Q: What does harmonic transition-state theory on rev-vdW-DF2 give for *Mo(CH2CHCH2)4 → *Mo(CH2CHCH2)3(CH2CHCH) + *H on Mo(110) predosed with hydrogen to 11.4 atoms nm⁻² (slab cell with a surface area of 1.75 nm²) (remark: this method missed its lab check on clean surfaces' barriers; any barrier to entering the layer is left out; may be too fast, as any rise to the separated fragments isn't counted)?
A: The log10 of the unblocked reaction probability per gas-surface encounter at 300 °C (no blocking by the layer) is 0.0.

Q: What does harmonic transition-state theory on optB88-vdW//rev-vdW-DF2 give for the elementary step Si2H6* → 2 SiH3* over Ru(0001) in the presence of 1.9 coadsorbed acac ligands per nm² (1.59 nm² cell, acac: acetylacetonate) (remark: the same calculation in rev-vdW-DF2 missed its lab check on clean surfaces' barriers; the barrier may be too high, as the path starts above the reactants' lowest state; an earlier saddle may be higher)?
A: The log10 of the unblocked reaction probability per gas-surface encounter at 300 °C (no blocking by the layer) is 0.0.